1. orthorhombic Ba₂La₂NaAgS₆ [Amm2, #38]: DFT-PBEsol heat of formation -1.79 eV atom⁻¹